Computed values

1. gaseous Ni(tmeda)ClF, tmeda: tetramethylethylenediamine: ωB97M-V//ωB97X-D3(BJ) ground-state spin multiplicity 3
2. gaseous Ta(SiH3)(CO)4: ωB97M-V//ωB97X-D3(BJ) ground-state spin multiplicity 1
3. gaseous Mo(NH2NH)Br3: ωB97M-V//ωB97X-D3(BJ) ground-state spin multiplicity 3
4. gaseous NiH(iPr-amd), name: (N,N'-diisopropylacetamidinato)hydridonickel: ωB97M-V//ωB97X-D3(BJ) ground-state spin multiplicity 3
5. gaseous V(tBu)Cl3⁺, rearranged, cation of: (tert-butyl)trichlorovanadium: ωB97M-V//ωB97X-D3(BJ) ground-state spin multiplicity 3
6. gaseous CoH(cod)⁺, rearranged, cation of: (1,5-cyclooctadiene)hydridocobalt: ωB97M-V//ωB97X-D3(BJ) (remark: a ground state's spin is unsure; spin-contaminated) ground-state spin multiplicity 2
7. gaseous V(NHMe)4⁺, cation of: tetrakis(methylamido)vanadium: ωB97M-V//ωB97X-D3(BJ) ground-state spin multiplicity 1